When the etch step (*Si)2(*SiCl)SiCl + Cl(g) → (*Si)(*SiCl)SiCl2 + *Si• (Cl• breaking the Si-Si back bond; biaxially strained by +2%) on (2×1)-reconstructed Si(100) carrying one Cl on every dimer atom (1.23 nm² cell) is calculated with r2SCAN+rVV10 (remark: the saddle may be that of another motion), the r(Si-Cl) at the TS, bond formed is 3.74 angstrom, the Si-Si interatomic distance at the saddle point, a bond the reaction breaks is 2.38 angstrom and the ω_imag at the TS, lower bound on its absolute value is 33 cm⁻¹.